Simulation summary

Formula & Symmetry & Functional & Result \\
\hline
rhombohedral MgZn$_2$TeO$_6$ & #146 & DFT-r2SCAN & hole mass in the heaviest direction 5.96 mₑ; holes' distance to the next band at their edge 0.03 eV; electrons' least distance to the next band, among the states near their edge 3.73 eV; holes' least distance to the next band, among the states near their edge 0.00 eV; distance from the electrons' edge to the other spin's 0.00 eV; distance from the holes' edge to the other spin's 0.00 eV \\
tetragonal Cs$_2$ZnF$_4$ & #139 & DFT-HSE06 & calculated least direct gap 7.99 eV \\